First-principles data

TiSSe, 2D sheet, using the SnSSe cell parameters by GGA-PBEsol -> electron affinity 5.63 eV
Si3C5, sheet, +0.8% biaxial strain in its plane by DFT-LDA (remark: doubtful) -> electron affinity 4.41 eV
MoW2Ti2S10, 2D sheet, using the Nb2W2MoS10 cell parameters by optB88-vdW -> electron affinity 6.25 eV
WSe2, sheet by HSE06@PBE -> electron affinity 3.09 eV
aluminum chloride, 2D sheet by GGA-PBEsol -> electron affinity 2.30 eV
In2SeS, sheet, +2% biaxial strain in its plane by LAK (remark: doubtful) -> electron affinity 4.59 eV
GeSb2S4, 2D sheet, -1% in-plane biaxial strain by DFT-LDA (remark: doubtful) -> electron affinity 6.01 eV
Bi5SbTe9, 2D sheet by GGA-PBE -> electron affinity 4.48 eV